{"compound": "4H-SiC", "system": "Si–Mg defect pair (Si_{C}–Mg_{Si}), 4H polytype, charge -1, spin 1/2, on the quasi-cubic site of C and the quasi-cubic site of Si, about C3v symmetry", "method": "DD-PBE0 on HSE06 geometries", "integrated spin density summed over all C sites [electrons]": 0.33, "integrated spin density summed over all Mg sites [electrons]": 0.08, "integrated spin density summed over all Si sites [electrons]": 0.59}